| Crystal | System | Method | Remark | ²H quadrupole coupling constant C_Q [MHz] | EFG asymmetry parameter η |
|---|---|---|---|---|---|
| InGaZnO4 in the amorphous phase | H atom (neighbours In at 1.86 Å (which has 5 O), In at 1.88 Å (4 O); nearest O at 2.63 and 2.63 Å) at an O vacancy holding one H (charge +1; as H on metal; the missing O was bonded to 2 In and 1 Zn; nearest metals In at 2.1 Å, In at 2.1 Å, Zn at 2.3 Å, Ga at 2.9 Å and Zn at 3.1 Å) | HSE06 on r²SCAN geometries | such values missed their lab check, which had only other elements; a learned potential made the glass; the structure isn't a minimum in HSE06 | 0.071 | 0.14 |